First-principles data

Within GGA-PBE, CsFeTe2 (C2/c) is found to have an average nearest-neighbor distance at the 8-coordinate Cs site of 3.990 Å.
Within GGA-PBE, Rb$_{2}$Cs$_{2}$Se$_{3}$S$_{3}$ (Cm, no. 8) is found to have an average nearest-neighbor distance at the 8-coordinate Cs site of 3.700 Å.